Simulation summary

Task: estimate the r²SCAN result for Tm2Te4SO14 in P-1, #2 (remark: 4f levels left out).
Answer: calculated energy band gap 3.97 eV

Task: estimate the r²SCAN result for Zn2PtSr in R3m, #160.
Answer: imaginary part of the interband dielectric function at 3 eV 4.9 and imaginary part of the interband dielectric function at 5 eV 4.2

Task: estimate the r²SCAN result for the 193Ir Mössbauer spectrum of MgNb2Ir2 in P4/mbm.
Answer: isomer shift at Ir nuclei with respect to a metallic Ir absorber 1.64 mm/s

Q: What does r²SCAN give for AuPd2Fe2 in C2/m, #12?
A: The single-crystal elastic constant C46 is -7.3 GPa.

Task: estimate the r2SCAN+rVV10 result for BaLiSbCl6 in P312, #149.
Answer: effective mass of electrons 0.97 m₀

Q: What does r²SCAN give for Ca6Mg7 in R-3m?
A: The first-neighbor distance r(Mg–Mg) is 3.15 Å, the distance between the nearest calcium and magnesium atoms is 3.49 Å and the first-neighbor distance r(Ca–Ca) is 3.53 Å.

Task: estimate the HSE06 result for CaO2 in I4/mmm.
Answer: calculated energy band gap 5.04 eV

Task: estimate the r²SCAN result for AuRbF6 in R-3, #148.
Answer: K_0 18 GPa

Task: estimate the r2SCAN+rVV10 result for C28H26N2Te2 in P-1, #2.
Answer: distance between the nearest carbon and hydrogen atoms 1.08 Å, first-neighbor distance r(N–N) 1.27 Å, first-neighbor distance r(C–C) 1.38 Å, distance between the nearest carbon and nitrogen atoms 1.39 Å and distance between the nearest carbon and tellurium atoms 2.10 Å

Q: What does r²SCAN give for Sn2ZnSc in P4/mmm, #123?
A: The C_abs/V of a small sphere in water (400–700 nm) is 14 μm²/μm³ and the C_abs/V of a small sphere in water (700–1350 nm) is 3.3 μm²/μm³.

Q: What does r2SCAN+rVV10 shifted to the HSE06 gap give for YbGeBr4 in P2/m?
A: The calculated onset energy in excess of the band gap E_g is 0.05 eV, the direct absorption edge (α = 10 μm⁻¹) is 2.22 eV, the absorption coefficient at 589 nm from direct transitions is 3.4 per μm and the ideal solar cell efficiency η (thickness L = 0.5 μm, direct absorption) is 21.6 %.

Q: What does r²SCAN give for PtPdNi2V in P21/m, #11?
A: The modulus of the palladium nuclear quadrupole coupling e²Qq/h is 107 MHz and the highest Pd NQR frequency is 32.0 MHz.

Q: What does r²SCAN give for ScFe4B2 in Cmmm?
A: The imaginary part of the interband dielectric function at 3 eV is 15 and the imaginary part of the interband dielectric function at 5 eV is 6.6.

Q: What does r²SCAN give for WCrFe in Imma?
A: The K_0 is 230 GPa.

Q: What does r2SCAN+rVV10 give for InPb2NaCl6 in R3, #146?
A: The effective mass of electrons is 2.20 m₀.

Task: estimate the r2SCAN+rVV10 result for La6As5F in C2/m.
Answer: electric field gradient V_zz at F -0.04 ×10²¹ V/m²